DFT results

1. HfSiO₄ (space group I4₁/amd, tetragonal), titanium–vacancy complex (TiHf–VO), charge -2, spin 1, about Cs symmetry, nucleus: O with 1 Si at 1.58 Å and 1 Hf at 1.99 Å, 2.89 Å from the atom with the most spin: PBEsol on HSE06 geometries isotropic ¹⁷O HFCC -4.24 MHz, uniaxial hyperfine constant b of the oxygen-17 nucleus (A∥ = a + 2b) -0.84 MHz, ¹⁷O CQ -3.28 MHz, net spin within the atom's Voronoi cell 0.014 electrons
2. amorphous In-Ga-O with In:Ga = 1:2, O atom (bonded to 1 In and 2 Ga at 1.80 to 2.20 Å), undefected host, quenched structure no. 4: r2SCAN (remark: such values missed their lab check; a learned potential made the glass) NQCC C_Q for ¹⁷O 4.87 MHz, electric field gradient asymmetry parameter 0.30
3. amorphous Ga-Zn-O with Ga:Zn = 2:1, Zn atom (bonded to 4 O; to 5 O without the defect; 2.36 Å from the defect) at an O vacancy holding one H (charge +1; as H on metal; the missing O was bonded to 2 Ga and 2 Zn; nearest metals Ga at 2.2 Å, Zn at 2.4 Å, Ga at 2.4 Å, Zn at 2.6 Å and Ga at 3.5 Å): LAK on r2SCAN geometries (remark: such values missed their lab check; a learned potential made the glass) C_Q(⁶⁷Zn) -23.5 MHz
4. CFO adsorbed on the Pt (111) facet: RPBE//rev-vdW-DF2 (remark: the same calculation in rev-vdW-DF2 missed its lab check) ΔEf [H₂O(g)/CH₄(g)/HF(g)/H₂(g) reference] 2.38 eV
5. initially bare InP(110), after adsorbing 4.1 Br per nm², removal of one surface atom as InBr3(g), 1.47 nm² cell: RPBE//r2SCAN+rVV10 (remark: not checked against measurements; a rebuilt layer, which a real surface needn't reach; an upper bound) energy required for removal at the least strongly held site found, any ligands being taken from the surface 2.13 eV
6. MgZnO₂ (space group Pmc2₁, orthorhombic), lanthanum-for-zinc substitution (LaZn), chemically ordered alloy: r2SCAN closest lanthanum–oxygen distance, charge state +1 2.26 Å, distance of the La atom from the lattice site, charge +1 0.06 Å
7. aqueous [Au(C2H3O2)(OH)(H2O)2]⁺, square planar, singlet, ligand bound by 1 carboxyl O; ligand, in any protonation state: acetate: B3LYP-D4/C-PCM with no outer waters bond distance d(O–H) for the H with the most positive atomic charge 0.978 Å, zero point energy EZP 304.6 kJ mol⁻¹, CN of Au 4
8. polar Pca2₁ Hf₀.₅Zr₀.₅O₂ with cation-site fractions of 12.5% La and 6.25% Mo, σ = 0, Hf₁₃Zr₁₃La₄Mo₂O₆₄ SQS (one configuration), monodomain, direction 1 = longest axis, direction 3 = +P defined from the fluorite structure: r2SCAN+rVV10 (remark: not checked against measurements) 33 component of the piezoelectric stress tensor e -1.90 C m⁻², 31 component of the piezoelectric stress tensor e -2.20 C m⁻², 32 component of the piezoelectric stress tensor e -1.37 C m⁻², 15 component of the piezoelectric stress tensor e -0.18 C m⁻², 24 component of the piezoelectric stress tensor e 0.71 C m⁻²
9. hydroxylated bixbyite In₂O₃(111) with 3.4 OH per nm² in bridging sites, etch step *In + *OH + HF(g) + NH3(g) → *In-F + H2O(g) + NH3(g) (HF turning OH into H2O, with NH3 as the proton's relay), cell area 1.78 nm²: r2SCAN+rVV10 Δμ⊥ per cell (outward positive, post-step minus pre-step surface, any gas product gone) -0.11 e Å
10. luzonite Ga₃AlAs₄, erbium-for-gallium substitution (ErGa), chemically ordered alloy: r2SCAN erbium Bader net charge at a total defect charge of 0 1.71 e
11. B3 AlSb, oxygen-for-antimony substitution (OSb), q = +1, O relaxed off-site, no electron–phonon scattering, defect density 1e20 cm⁻³: PBEsol (partly with r2SCAN force constants) + T-matrix and Boltzmann transport (remark: the same calculation in r2SCAN missed its lab check on dopants that give free carriers) κL (300 K, defect mass perturbation only) 26.7 W/(m·K)
12. amorphous InGaZnO4 (cooled at 3 K/ps), O atom (neighbours Zn at 2.03 Å (which has 3 O), In at 2.15 Å (6 O), In at 2.16 Å (6 O), In at 2.31 Å (6 O); 2.64 Å from the defect) at an O vacancy with one H 2.2 Å away (charge -1; as H on metal; the missing O was bonded to 2 Ga and 1 Zn; the metals nearest to the vacant site are Ga at 1.6 Å, Ga at 1.6 Å, Zn at 2.1 Å, Ga at 3.2 Å and Zn at 3.4 Å): r2SCAN (remark: such values missed their lab check; a learned potential made the glass; metals trap two of the electrons, and in HSE06 such forms are almost never as stable as charge +1; the sign means little, as η is near 1) NQCC C_Q for ¹⁷O 1.93 MHz, electric field gradient asymmetry parameter 0.91
13. 4H-SiC (space group P6₃mc, hexagonal), silicon–titanium complex (SiC–TiSi), minimum-energy configuration at every charge state: r2SCAN (remark: not checked against measurements) lowest eigenvalue of the elastic dipole tensor in charge state +1, with the Fermi level at the VBM (positive for lattice expansion) 5.1 eV, P2 (principal elastic dipole components ordered P1 ≤ P2 ≤ P3, positive = expansive), q = +1, EF = E_VBM 36.5 eV, largest principal value of the elastic dipole tensor in charge state +1 with the Fermi level at the VBM (positive for lattice expansion) 36.5 eV
14. interstitial Y atom in amorphous hydrogenated silicon carbonitride, a-SiCN:H, containing 21 at.% H, defect charge 0, energetically preferred site of each cell, arithmetic mean over cells: r2SCAN+rVV10 on r2SCAN geometries (remark: not checked against measurements; the glass is a bond-switching model; the guest binds to a flaw of the glass in some cells; the glass settled further in some cells) E_sol (ref. bulk Y) -1.91 eV, solution energy relative to an isolated Y atom -6.25 eV
15. a 6-atom Ag cluster on Mo(110), with half a layer of O in threefold hollows (2×1), lowest form found, unreacted with the surface: r2SCAN+rVV10 (remark: this method missed its lab check; a larger cell may hold a lower, longer shape; the flat form isn't level) Eb/n relative to isolated adatoms (positive = attractive) 0.09 eV, dissociation energy for loss of one atom as an isolated adatom 0.28 eV, formation energy per atom with respect to bulk metal 0.69 eV, cohesive energy per atom of the adsorbed cluster, including its bonding to the surface, vs. free atoms (positive = bound) 2.48 eV, energy required to break up into separate 3- and 3-atom clusters on the surface -0.60 eV
16. bare (111)-oriented silver surface, ordered monolayer of the sulfonic acid C8H18O3S (R-SO3H → RSO3* + ½ H2, R = octyl), Γ = 3.97 molecules nm⁻², 2/cell: r2SCAN+rVV10 on rev-vdW-DF2 geometries (remark: this kind of calculation missed its lab check; such changes were mostly too negative) change in work function after coating (Δφ) -0.99 eV
17. a free-standing (111) film of 5 cation layers cut from cubic (Fm-3m) ZrO2, with 2 × (O replaced by NH) on each face per 45 Å² cell: PBEsol on r2SCAN+rVV10 geometries (remark: not checked against measurements; the film left that phase as it relaxed, and what it became depends on the search; the bare film was held to its symmetry) energy per O-to-NH exchange on the clean film by reaction with NH₃ and loss of H₂O (products minus reactants) 0.814 eV
18. Rh_Si in NbSi₂(101̄2) (Si termination, depth 4.1 Å): BEEF-vdW on rescaled rev-vdW-DF2 geometries (remark: the same calculation in rev-vdW-DF2 missed its lab check on pure metals) substitutional energy of Rh at the Si site (μ_Rh and μ_Si from the pure solids) 1.39 eV
19. bare Al(111), ordered monolayer of the phosphonic acid C11H25O3P (R-PO(OH)2 → RPO3H* + ½ H2, R = undecyl): r2SCAN+rVV10 on rev-vdW-DF2 geometries (remark: not checked against measurements; a thicker slab binds a little more weakly; a small difference, which magnifies errors) differential reaction energy per molecule from 3.63 to 4.15 molecules/nm² (negative = favorable) -3.4 eV, differential reaction energy per molecule from 4.15 to 4.84 molecules/nm² (negative = favorable) -3.4 eV
20. uncovered, distorted (100) face of TaN in its cubic phase, surface Ta atom (bonded to 5 N, and to C of the adsorbate; 0.5 Å below the adsorbate-free surface's top heavy atom; one of 2 alike) beside intact adsorbed pyrrole, surface coverage 0.65 nm⁻²: r2SCAN ΔSCF on r2SCAN+rVV10 geometries (remark: its lab check passed, but had no case like this; the thin slab distorts; the surface is metastable, as it has a lower form; the slab is probably too thin, so it may be 0.4 eV off) Ta 4f7/2 BE shift from the substrate signal -0.27 eV, Ta 4f7/2 CLS in the initial-state approximation, relative to the substrate peak -0.40 eV, screening component of the substrate-referenced tantalum 4f7/2 binding-energy shift 0.13 eV
21. polar Pca2₁ ZrO₂ with cation-site fractions of 6.25% Ba and 12.5% Ta, fully relaxed, one Zr₂₆Ta₄Ba₂O₆₄ SQS, uniform switching through the tetragonal P4_2/nmc structure: r2SCAN+rVV10 average anion displacement during polarization switching, measured against the cations 0.593 Å, effective charge of an anion over its travel -1.93 e
22. monoclinic HfO₂ (space group P2₁/c, monoclinic), lanthanum–copper complex (La_{Hf}–Cuᵢ), total magnetization (μB): 0 for q = +2, 1 for q = +1, metastable minimum for q = +1: r2SCAN ΔQ in the one-dimensional configuration coordinate diagram (+2/+1) 1.97 amu^½ Å, ΔR_max between charge states +2 and +1 0.11 Å
23. CH₃OH(ads) → CH₃(ads) + OH(ads) on C54-TiSi₂(131), Si/Ti-terminated, Miller indices referred to axes a < b < c: rev-vdW-DF2 (remark: not checked against measurements) ΔE_rxn (species adsorbed separately) -1.24 eV
24. RuCl₂ on Ru/Si-terminated CsCl-type RuSi(110) precovered with 14.4 Si atoms per square nanometre, supercell area of 0.97 nm²: r2SCAN+rVV10//rev-vdW-DF2 (remark: the same calculation in rev-vdW-DF2 missed its lab check on clean surfaces; the surface itself rearranges; an adsorbed state may be short-lived) formation energy E_f with respect to solid ruthenium and gaseous HCl and H₂ -2.06 eV, shift in adsorption energy vs. the clean surface (positive if weaker) -0.77 eV
25. CoAl (space group Pm3̄m, cubic), unsupported Ø 1.74 nm nanowire with [110] axial orientation, made, 84 atoms/cell, cell formula Al₄₂Co₄₂, 300 K, I ∥ wire axis: r2SCAN on rescaled PBEsol geometries (remark: not checked against measurements) ballistic conductance Gb 11.8 G₀, ballistic conductance per unit cross-sectional area 0.386 ×10¹⁵ S/m², per-area ballistic conductance ratio (G/A)/(G/A)_bulk 1.02, σ/σ_bulk in the constant relaxation time approximation with τ = τ_bulk 0.621, majority-spin ballistic conductance fraction G_maj/(G_maj + G_min) 50 %
26. adsorbate-free wurtzite-structure ZnO(101̄0), ordered monolayer of the amine C4H11N (R-NH2 → RNH2*, R = butyl), Γ = 4.47 molecules nm⁻², 3/cell: rev-vdW-DF2 (remark: this kind of calculation missed its lab check; such tilts were far too large) average inclination of the tails to the substrate normal 49.3 deg
27. amorphous In-Ga-O with In:Ga = 1:5, O atom (bonded to 1 In and 2 Ga; 3.17 Å from the defect) at an O vacancy holding two H (charge 0; as two H on metals; the missing O was bonded to 1 In and 2 Ga; nearest metals Ga at 2.0 Å, In at 2.0 Å, Ga at 2.4 Å, Ga at 3.0 Å and Ga at 3.2 Å): r2SCAN (remark: such values missed their lab check; a learned potential made the glass) NQCC C_Q for ¹⁷O 3.05 MHz, electric field gradient asymmetry parameter 0.22
28. interstitial H near the interface of amorphous La2O3 on amorphous HfO2, 6.3 Å into the amorphous La2O3 from interface 2, bonded to 1 O at charge +1, bonded to 4 La at charge -1: HISS (remark: one site in one model; the H stays a proton, with its electrons on the stack's own atoms; its depth differs with its charge; the same calculation in HSE06 missed its lab check) Hubbard U of the defect level, U_eff, with q = 0 as the middle charge state -1.78 eV
29. bare rutile TiO2(110), N atom (in H3N2; bonded to H and N, and to Ti of the surface; accepting an H bond from O) of the adsorbed product of the step N2H4 → NHNH2* + H* (N2H4 dissociates at a bond to H), coverage 0.87 per nm²: HSE06 ΔSCF on r2SCAN+rVV10 geometries (remark: the product may have lower forms) N 1s BE (vs. E_vac of the adsorbate-free surface, one-point calibration to experiment) 404.39 eV
30. C (space group Fd-3m), Mg on C's site next to interstitial C, in its lowest form at each charge: HSE06 (-1/-2) charge transition level above the VBM at -1.5% hydrostatic volume change 4.461 eV, (-1/-2) charge transition level above the VBM at +1.5% hydrostatic volume change 4.432 eV, charge transition level ε(-1/-2) relative to the VBM at -2% biaxial strain in the (001) plane, most favorable defect orientation 4.201 eV, charge transition level ε(-1/-2) relative to the VBM at +2% biaxial strain in the (001) plane, most favorable defect orientation 4.092 eV, (-1/-2) charge transition level above the VBM at -1% strain under uniaxial stress along [110], most favorable defect orientation 4.377 eV, (-1/-2) charge transition level above the VBM at +1% strain under uniaxial stress along [110], most favorable defect orientation 4.360 eV
31. rutile SnO₂ (space group P4₂/mnm, tetragonal), indium–indium complex (InSn–InSn), minimum-energy configuration at every charge state: DD-r2SCAN (remark: the supercell may bias an open shell's anisotropy; not checked against measurements) lowest eigenvalue of the elastic dipole tensor in charge state -1, with the Fermi level at the VBM (positive for lattice expansion) 8.4 eV, P2 (principal elastic dipole components ordered P1 ≤ P2 ≤ P3, positive = expansive), q = -1, EF = E_VBM 16.1 eV, largest principal value of the elastic dipole tensor in charge state -1 with the Fermi level at the VBM (positive for lattice expansion) 18.3 eV
32. β-Si3N4(0001) with 6.0 F and 6.0 NH per nm², etch step (*N)2SiF2 + Cl(g) → (*N)SiClF2 + *N• (Cl• breaking the Si-N back bond, from the Si side; once the site has reacted with 1 HF; the site also has a dative bond to *NH2), 1.50 nm² cell: rev-vdW-DF2//r2SCAN+rVV10 (remark: r2SCAN+rVV10 missed its lab check on barriers; any barrier to the etchant's arrival is left out; other bonds change too; semilocal DFT tends to lower or remove radicals' barriers; the saddle covers only a later part of the step; the saddle covers only part of the step; the saddle may be that of another motion) Eb,rev 0.57 eV